Simulation summary

crystal, space group, case, method, result
scandium monotelluride, "P6_3/mmc, no. 194", -, r2SCAN, lowest optical-branch frequency at the BZ center (negative for an imaginary mode) 75.04 cm^-1
Li2HgSiS3Se, Cm, -, r2SCAN, lowest optical-branch frequency at the BZ center (negative for an imaginary mode) 47.60 cm^-1; average electronic part of the relative permittivity 5.405; mean long-wavelength refractive index 2.325
InBiO2, P63/mmc, -, PBEsol, lowest optical-branch frequency at the BZ center (negative for an imaginary mode) 33.50 cm^-1
Al2MgSeSTe2, "P1, no. 1", -, PBEsol, lowest optical-branch frequency at the BZ center (negative for an imaginary mode) 60.66 cm^-1; average electronic part of the relative permittivity 6.388; mean long-wavelength refractive index 2.527
Zr2SiN, "R-3m, no. 166", -, PBEsol, lowest optical-branch frequency at the BZ center (negative for an imaginary mode) 137.6 cm^-1
In2CsClBr2, "I4/mmm, no. 139", -, r2SCAN, lowest optical-branch frequency at the BZ center (negative for an imaginary mode) -34.97 cm^-1
CdI2-type vanadium diiodide, -, +3% uniaxial strain parallel to [1-100], rVV10, lowest optical-branch frequency at the BZ center (negative for an imaginary mode) 86.25 cm^-1
Ba4CaSe3S2, "Cm, no. 8", -, PBEsol, lowest optical-branch frequency at the BZ center (negative for an imaginary mode) -68.73 cm^-1; average electronic part of the relative permittivity 5.383; mean long-wavelength refractive index 2.320
anti-B-sesquioxide-type magnesium nitride, "C2/m, no. 12", -, PET-MAD-S 1.6 (machine-learned potential), lowest optical-branch frequency at the BZ center (negative for an imaginary mode) 123.4 cm^-1
GaZnTiMg, "Pmmm, no. 47", -, HSE06, lowest optical-branch frequency at the BZ center (negative for an imaginary mode) 134.5 cm^-1
Al5RhY, "P4/mmm, no. 123", -, MACE-MPA-0 (machine-learned potential), lowest optical-branch frequency at the BZ center (negative for an imaginary mode) 148.6 cm^-1
Ba4N2HI, "R-3m, no. 166", -, AM05, lowest optical-branch frequency at the BZ center (negative for an imaginary mode) 24.15 cm^-1
Cd2Ge2AsP3, C2, +2% uniaxial strain along [100], HSE06, lowest optical-branch frequency at the BZ center (negative for an imaginary mode) 62.56 cm^-1
RuIrW2, "I4/mmm, no. 139", -, r2SCAN, lowest optical-branch frequency at the BZ center (negative for an imaginary mode) 127.8 cm^-1
Zn2Cd2MgS5, "Imm2, no. 44", -0.5% biaxial strain parallel to (001), HSE06, lowest optical-branch frequency at the BZ center (negative for an imaginary mode) 46.34 cm^-1
AuInSn, Ima2, -, vdW-DF-C09, lowest optical-branch frequency at the BZ center (negative for an imaginary mode) 27.95 cm^-1